First-principles data

Zr₂₄Y₂O₅₁ in No. 25 | r²SCAN | n-type DOS effective mass 0.82 m₀ | NC (300 K) 1.9e+19 cm⁻³ | energy of the next conduction band above the lowest one 1.05 eV | mh* 1.9 m₀ | valence band DOS mass 0.92 m₀ | effective valence band density of states (300 K) 2.2e+19 cm⁻³
In₂AgSe₄ in No. 111 | r2SCAN+rVV10 | Ag 4d contribution to N(EF) in states per eV per Ag atom 0.51 | In 5s contribution to N(EF) in states per eV per In atom 0.006 | In 5p contribution to N(EF) in states per eV per In atom 0.039 | Se 4p contribution to N(EF) in states per eV per Se atom 0.89
CdRb₂Cl₃F in No. 71 | r2SCAN + SOC | r²SCAN bandgap including SOC 4.19 eV
Ir₂CaGeSi in No. 107 | r²SCAN | minimum Ir–Si interatomic distance 2.37 Å | minimum Ir–Ge interatomic distance 2.47 Å | minimum Ca–Ge interatomic distance 3.16 Å